When RbSc5Te8 in C2/m is calculated with r2SCAN+rVV10, the computed direct gap Eg^dir is 0.76 eV and the computed band gap with SOC is 0.34 eV.
We ran hybrid DFT (HSE06) on C14H18N12NiO8 in P-1 and found that its computed direct gap Eg^dir is 3.72 eV.
When Mn3O2F4 in C2 is calculated with hybrid DFT (HSE06), the computed direct gap Eg^dir is 1.04 eV.
We ran hybrid DFT (HSE06) on Tl2AgNbS4 in Fddd and found that its computed direct gap Eg^dir is 2.62 eV, its computed band gap with SOC is 2.53 eV and its computed lowest direct bandgap including spin-orbit interaction is 2.55 eV.